First-principles data

r2SCAN+rVV10 predicts that Sr<sub>6</sub>TeSe<sub>2</sub>S<sub>3</sub> (space group C2/m, monoclinic) (at 300 K) has a lattice thermal conductivity (a) of 5.0 W/(m K), a lattice thermal conductivity (b) of 5.3 W/(m K) and a lattice thermal conductivity (c) of 4.7 W/(m K).
r2SCAN+rVV10 gives Rb2Ba3Cu2Sb2S10 (space group C2/m) (at 300 K) a lattice thermal conductivity (a) of 0.60 W/(m K), a lattice thermal conductivity (b) of 0.66 W/(m K) and a lattice thermal conductivity (c) of 0.61 W/(m K).
r2SCAN predicts that BaMg2Al2N4 (space group Cm) (at 300 K) has a lattice thermal conductivity (a) of 12 W/(m K), a lattice thermal conductivity (b) of 17 W/(m K) and a lattice thermal conductivity (c) of 10 W/(m K).
r2SCAN gives SnRhTe (space group P2<sub>1</sub>/c, monoclinic) (at 600 K) a lattice thermal conductivity (a) of 5.3 W/(m K), a lattice thermal conductivity (b) of 5.9 W/(m K) and a lattice thermal conductivity (c) of 5.5 W/(m K).
r2SCAN predicts that Cr<sub>3</sub>CoMg<sub>2</sub>S<sub>8</sub> (space group R-3m, rhombohedral) (at 600 K) has a lattice thermal conductivity (a) of 9.2 W/(m K), a lattice thermal conductivity (b) of 9.2 W/(m K) and a lattice thermal conductivity (c) of 9.4 W/(m K).
r2SCAN+rVV10 gives MnMg<sub>3</sub>Te<sub>4</sub> (space group Pmn2<sub>1</sub>, orthorhombic) (at 300 K) a lattice thermal conductivity (a) of 8.4 W/(m K), a lattice thermal conductivity (b) of 8.6 W/(m K) and a lattice thermal conductivity (c) of 9.4 W/(m K).
r2SCAN+rVV10 predicts that AlLiP<sub>2</sub>S<sub>6</sub> (space group C2/c, monoclinic) (at 600 K) has a lattice thermal conductivity (a) of 2.7 W/(m K), a lattice thermal conductivity (b) of 2.9 W/(m K) and a lattice thermal conductivity (c) of 0.74 W/(m K).
r2SCAN predicts that Ca<sub>2</sub>SrF<sub>6</sub> (space group I4/mmm, tetragonal) (at 600 K) has a lattice thermal conductivity of 2.9 W/(m K), an isotopically pure lattice thermal conductivity of 2.9 W/(m K), a lattice thermal conductivity in 100 nm grains of 2.5 W/(m K), a lattice thermal diffusivity of 1.0 mm²/s, an isochoric heat capacity of 2.80 MJ/(m³ K) and a heat capacity weighted anharmonic linewidth percent of frequency of 7.3.
r2SCAN gives ordered Ga<sub>0.2</sub>Al<sub>0.8</sub>P (space group Imm2, orthorhombic) (at 300 K) a lattice thermal conductivity (a) of 56 W/(m K), a lattice thermal conductivity (b) of 33 W/(m K) and a lattice thermal conductivity (c) of 43 W/(m K).
r2SCAN gives Ba5Ir2O9 (space group P321) (at 300 K) a lattice thermal conductivity of 1.7 W/(m K), an isotopically pure lattice thermal conductivity of 1.8 W/(m K), a lattice thermal conductivity in 100 nm grains of 1.4 W/(m K), a lattice thermal diffusivity of 0.83 mm²/s, an isochoric heat capacity of 2.11 MJ/(m³ K) and a heat capacity weighted anharmonic linewidth percent of frequency of 2.0.
r2SCAN predicts that CrNdOSe<sub>2</sub> (space group C2/m, monoclinic) (at 300 K) has a lattice thermal conductivity (a) of 5.8 W/(m K), a lattice thermal conductivity (b) of 8.6 W/(m K) and a lattice thermal conductivity (c) of 5.1 W/(m K).
r2SCAN gives Ca2V2O7 (space group C2/m) (at 300 K) a lattice thermal conductivity (a) of 4.2 W/(m K), a lattice thermal conductivity (b) of 3.3 W/(m K) and a lattice thermal conductivity (c) of 3.7 W/(m K).